DFT results

PBEsol on r²SCAN geometries run on Mo3Al [Pm-3n], vacancy-mediated Ti diffusion, replacing molybdenum, with a molybdenum-site vacancy as its partner (remark: not checked against measurements) finished: solute-vacancy binding energy (positive if they attract) = 0.10 eV
optB86b-vdW on r²SCAN geometries run on Ti2CN [I41/amd], vacancy-mediated Li diffusion, ordered compound, not a random alloy, X_Ti–V_Ti pair (X = migrating atom) (remark: not checked against measurements) finished: solute-vacancy binding energy (positive if they attract) = -0.12 eV
RPBE on r²SCAN geometries run on TiSi2 [Cmcm], Cr migration by the vacancy mechanism, on Ti's site, paired with a vacancy of Ti, axes a < c < b (remark: not checked against measurements) finished: solute-vacancy binding energy (positive if they attract) = 0.09 eV
optB86b-vdW on r²SCAN geometries run on diniobium nitride [P-31m], vacancy-mediated Na diffusion, replacing niobium, with a niobium-site vacancy as its partner (remark: not checked against measurements) finished: solute-vacancy binding energy (positive if they attract) = 0.39 eV